Simulation summary

amorphous InGaZnO4 of low density (5.53 g/cm³), O atom (bonded to 2 In and 1 Zn; to 3 In and 1 Zn without the defect; 3.27 Å from the defect) at interstitial H (charge -1; as a hydroxyl; nearest metals In at 2.6 Å, Ga at 2.6 Å, Ga at 3.1 Å, In at 3.3 Å and Ga at 3.4 Å); HSE06 on r2SCAN geometries (remark: such values missed their lab check; a learned potential made the glass; metals trap two of the electrons, and in HSE06 such forms are almost never as stable as charge +1); oxygen-17 quadrupolar coupling C_Q: 6.16 MHz